Calculated properties

SnCl3 (C2/m) (pressure: 8 GPa) was studied in rVV10 (remark: doubtful: the cells may differ in a second way, such as a distortion that only some of them made, so their differences needn't come from the stated change), where its calculated smallest direct gap equals 1.336 eV.